Calculated properties

Formula	Symmetry	System	Theory	Result
CdInSbSe	-	film, in (11-20) orientation,, about 9 Å thick (on the ordered crystal's own axes)	r²SCAN	ionization potential (IP) 5.28 eV
Sc4AsS3	I4/mmm	neutral Sc vacancy (next to 1 As and 5 S), 32-atom cell, from the pure elements	PET-MAD-S 1.6 (machine-learned potential)	defect formation energy 1.59 eV
Y2ZnGe	C2/m, #12	-	r²SCAN	theoretical E_gap 0.00 eV
(100) ZrPd7As2 surface	I4/mmm, #139	4.0 Å film	r²SCAN	nearest-neighbor distance averaged over all atoms 2.522 Å; film thickness measured between the outermost atomic centers 2.538 Å; minimum atomic pair distance r_min 2.467 Å